## HfSiO4 (space group I41/amd), P on Si's site next to Ti on Hf's site, charge -1, Cs symmetry
RPBE at r2SCAN's lattice results
interatomic distance d_P–O from the defect P, averaged over 4 adjacent O atoms: 1.547 Å